DFT results

Calculations on the ligand transfer F* + Si(CH3)3(NMe2) → NMe2* + SiF(CH3)3, which hands NMe2 to a top Si atom (originally bonded to 3 N and 1 F) on (0001) face of beta-Si3N4 bearing 6.0 fluorine atoms and 6.0 NH per square nanometer (surface unit cell of 1.50 nm²) with RPBE//r2SCAN+rVV10 (remark: r2SCAN+rVV10 missed its lab check on barriers) yield an Ea from the adsorbed state of 3.25 eV, an energy of the transition state relative to the isolated reactants of 3.63 eV, a transition-state energy relative to the adsorbed products of 2.93 eV and an overall barrier including desorption (largest rise from any state to a later one) of 3.63 eV.
Calculations on the etch step (*O)2SiF2 + H(g) → (*O)SiHF2 + *O• (H• breaking the Si-O back bond, from the Si side; once the site has reacted with 1 HF) on amorphous SiO2 slab terminated with OH at an areal density of 4.1 nm⁻² (initial-state bond distances from one Si at the site: 1.57 and 1.58 Å to F, 1.60 and 1.61 Å to O, with the 1.61 Å bond breaking, surface cell of 1.45 nm²) with r2SCAN+rVV10 (remark: this method missed its lab check on barriers; a lower path may exist; one patch of a glass that a learned potential made; one site of one small amorphous model; semilocal DFT tends to lower or remove radicals' barriers; the saddle may be that of another motion; the surface is metastable, as it has a lower form) yield an Ea (from the adsorbed state) of 2.26 eV, an E(TS) − E(separated reactants) of 2.15 eV, an Ea,rev (from an intermediate) of 0.23 eV and an overall energy barrier (largest rise from any state to a later one) of 2.26 eV.
With rev-vdW-DF2//r2SCAN+rVV10, we obtain for the etch step (*Ge)2GeF2 + H2O(g) → (*Ge)GeF2(OH) + *GeH (H2O breaking the Ge-Ge back bond; once the site has reacted with 1 F2) on (2×1) Ge(100) with one fluorine atom chemisorbed on each atom of the surface dimers (1.28 nm² supercell) (remark: r2SCAN+rVV10 missed its lab check on barriers) an Ea (from the adsorbed state) of 1.45 eV, an E(TS) − E(separated reactants) of 0.78 eV and a ΔE‡_rev of 0.58 eV.